According to r2SCAN, La2(CN2)NCl (space group Cmmm) has a relative coherence contribution to the lattice thermal conductivity at 300 K (r2SCAN) of 5 %, an average frequency-normalised phonon broadening at 300 K at the r2SCAN level of 2.0 %, a LTC in the direction of easiest heat flow at 300 K from the phonon Boltzmann equation at the r2SCAN level of 6.07 W/(m K), a phonon MFP at 50% of cumulative κ_L at 300 K from the Boltzmann transport equation with r2SCAN of 15.1 nm, a κ_L (avg., isotopically pure, 300 K, r2SCAN-BTE) of 3.74 W/(m K) and a 4ph scattering rate Γ_4ph normalised by the total rate for heat-carrying modes at 300 K (BTE with r2SCAN force constants) of 15 %.